* FeNiS$_{4}$ (P2/m), -0.5% uniaxial strain parallel to [100]: DFT (LDA) d$_{max}$ from S to its first coordination shell 2.293 angstrom, mean lateral strain ε$_{lat}$ 0.139 %
* ordered CdS$_{0.25}$Se$_{0.25}$Te$_{0.5}$ (Pm), under 4 GPa: DFT-PBEsol d$_{max}$ from S to its first coordination shell 2.527 angstrom, dilatation ΔV/V -6.979 %
* ordered WS$_{1.5}$Te$_{0.5}$ (Pmc2$_{1}$), -2.4% uniaxial strain parallel to [100]: PBE+D3(BJ) d$_{max}$ from S to its first coordination shell 2.423 angstrom, mean lateral strain ε$_{lat}$ 0.377 %
* SnPtS$_{2}$Se$_{2}$ (Pm), under 4 GPa: PBE+D3(BJ) d$_{max}$ from S to its first coordination shell 2.593 angstrom, dilatation ΔV/V -7.908 %
* ordered GeS$_{0.5}$Se$_{0.5}$ (Pmn2$_{1}$): rVV10 d$_{max}$ from S to its first coordination shell 2.519 angstrom
* ordered PtSSe$_{0.5}$Te$_{0.5}$ (Cm), -3% uniaxial strain parallel to [010]: PBE+D3(BJ) d$_{max}$ from S to its first coordination shell 2.495 angstrom, mean lateral strain ε$_{lat}$ 1.371 %
* ordered GaSe$_{0.625}$S$_{0.375}$ (Cm), (100) in-plane biaxial strain of -2.4%: r2SCAN+D3(BJ) d$_{max}$ from S to its first coordination shell 2.325 angstrom, (100) out-of-plane strain 1.401 %
* dialuminum trisulfide (Al$_{2}$S$_{3}$) (Cc), (001) in-plane biaxial strain of -4.5%: DFT-PBEsol d$_{max}$ from S to its first coordination shell 2.315 angstrom, (001) out-of-plane strain 1.748 %